Computed values

Crystal  Case  Theory  TS bond length of the reacting Si–S pair [angstrom]  TS bond length of the reacting Si–N pair [angstrom]  TS bond length of the reacting N–Mo pair [angstrom]
clean Mo(110)  reaction [C4H9S]* + Si(NCO)4 → NCO* + [C4H9S]Si(NCO)3 at a full inhibitor layer of butanethiol (bound by BuSH → C4H9S* + ½ H2; 5.9 per nm²), A = 1.54 nm² per cell  r²SCAN+rVV10  2.87  1.80  2.16